{"compound": "lanthanum-doped tetragonal ZrO2 (space group P42/nmc) with La on 6.25% of its cation sites and compensating vacancies on 1.56% of its O sites", "system": "on a (111) polar-phase template at +1% epitaxial strain, in its own energetically favored orientation, one Zr30La2O63 quasirandom configuration", "method": "HSE06 on r2SCAN+rVV10 geometries", "remark": "the same calculation in r2SCAN+rVV10 missed its lab check", "total energy relative to the ferroelectric orthorhombic (Pca2_1) film [meV per formula unit]": 3.2}